Calculated properties

According to DFT-PBEsol, Sc$_2$Cd$_6$SnC (R-3m) (wavelength: 600, thickness: 10) has a minimum plasma frequency over polarization directions of 1.90 eV, a ratio of the second-largest to the largest principal plasma energy of 1, an optical reflectance for 600 nm light of 87 %, a localized surface plasmon resonance quality factor −ε$_1$/ε$_2$ at 600 nm of 2.17, a perceptual lightness L* of 94 and an a* of 0.00. At the r²SCAN+D4 level, Zn$_3$Te$_2$I$_2$ (Pmn2$_1$) shows a CBM effective mass of 0.23 mₑ. At the DFT-HSE06 level, LiVWO6 (R3) shows a calculated band-gap energy of 3.8 eV. According to DFT-PBEsol, BaHf$_3$S$_6$ (C2/m) (wavelength: 633, thickness: 10) has a minimum plasma frequency over polarization directions of 0.86 eV, a ratio of the second-largest to the largest principal plasma energy of 0.99, an energy width ΔE of the transparent range above the lowest plasmon resonance of 0.71 eV, an optical reflectance for 633 nm light of 17 %, a localized surface plasmon resonance quality factor −ε$_1$/ε$_2$ at 633 nm of 0.00 and a perceptual lightness L* of 58. At the DFT-PBEsol level, ScTiN$_2$ (I4$_1$/amd) shows a logarithmic average phonon frequency ω$_{log}$ of 38.6 meV, a defect-free London length λ$_L$ of 43 nm, a superconducting coherence length in the clean limit of 168 nm, a superconducting gap anisotropy on the Fermi surface of 50 % and an electron–phonon coupling constant times mean square phonon energy of 1057 meV². At the DFT-r2SCAN level, AgIrO$_3$ (Cmcm) shows a solar absorption efficiency of a flat surface of 63 %, a localized surface plasmon resonance quality factor −ε$_1$/ε$_2$ at 633 nm of 0.00, an optical reflectance for 633 nm light of 32 % and a luminous transmittance in daylight (10 nm film) of 63 %. According to DFT-r2SCAN, LaBiSb2O8 (C2) has a total magnetic moment per atom of 0.0 μ_B/atom. At the DFT-r2SCAN level, TlBi$_2$ (P6/mmm) shows a formation energy of 0.0 eV/atom. At the DFT-r2SCAN level, CuGe$_2$P$_2$ (P1) shows a cell volume per atom of 19 Å³ per atom. At the DFT-r2SCAN level, LiScZrAl$_3$ (R-3m) (remark: the magnetic order is undecided) shows a maximum atomic magnetic moment μ$_{max}$ of 0.45 μB, a saturation magnetization of 0.15 T, an abs((N_↑ − N_↓)/(N_↑ + N_↓)) at E$_F$ of 15 % and a magnetic energy difference ΔE = E$_{other}$ − E$_{FM}$ (lowest-energy other order) of 3 meV per magnetic atom. According to DFT-r2SCAN, cesium hexafluorohafnate (Amm2) (remark: without LO-TO splitting) has a highest optical phonon frequency at Γ of 536 cm-1. At the DFT-HSE06 level, MgZr$_2$N$_2$I$_4$ (C2/m) shows a calculated smallest direct gap of 3.15 eV.